Calculated properties

Q: What does HSE06 ΔSCF on r2SCAN+rVV10 geometries give for an F atom (bonded to C; one of 3 alike) of intact adsorbed CF3COOH on bare monoclinic-phase ZrO₂ (1̄11) substrate (coverage 0.75 per nm²) (remark: not checked against measurements; at best metastable, as a reacted form is lower; a bond of the surface opens)?
A: The F 1s XPS chemical shift referenced to the F atom bonded to C in the free CF₃COOH molecule is -1.84 eV.

Task: estimate the r2SCAN ΔSCF result for F on O's site next to La on Zr's site in HfZrO4 (Pc) (polar orthorhombic phase, Hf and Zr in alternate (001) planes, charge 0, on the O site with 2 Zr at 2.04 to 2.16 Å and 1 Hf at 2.13 Å, atom: F with 1 Hf at 2.11 Å, 1 Zr at 2.21 Å, 1 La at 2.27 Å and 4 O at 2.33 to 2.70 Å, part of the defect) (remark: such values missed their lab check, which had only other elements).
Answer: F 1s core-level binding energy shift relative to substitutional F on the O site in charge state +1 -0.06 eV, initial-state term of ΔEB(F 1s) (reference: F on the O site, defect charge +1) -0.12 eV and final-state contribution to the F 1s core-level shift relative to F on the O site in charge state +1 0.06 eV

Q: What does r2SCAN ΔSCF on r2SCAN+rVV10 geometries give for an F atom (bonded to Mo; accepting an H bond from O; one of 5 alike) of intact adsorbed MoF6 on hydroxylated wurtzite ZnO(0001), with 5.6 bridging OH per nm² (coverage 0.92 per nm²) (remark: not checked against measurements; the slab has an unscreened polarization field; partly dissociated, with a bond stretched by over 18%; a bond of the surface opens)?
A: The F 1s XPS chemical shift referenced to the F atom bonded to Mo in the free MoF₆ molecule is -5.45 eV, the initial-state contribution to the F 1s core-level shift relative to F bonded to Mo in gas-phase MoF₆ is -4.37 eV and the final-state component ΔE_final of the F 1s shift from F bonded to Mo in MoF₆ gas is -1.08 eV.

Task: estimate the HSE06 ΔSCF on r2SCAN+rVV10 geometries result for an F atom (in C5HF6O2; bonded to C, and to Y of the surface) of reacted hexafluoroacetylacetone (enol) (split into C5HF6O2 (on Y) and H (on O)) on fluorinated bixbyite-type Y₂O₃(111) with 3.1 F atoms/nm² in bridge sites (coverage 0.52 per nm²) (remark: not checked against measurements; other products may be lower).
Answer: core-level F 1s binding-energy shift (relative to F bonded to C in gaseous Hhfac, F-C 1.35 Å) -1.14 eV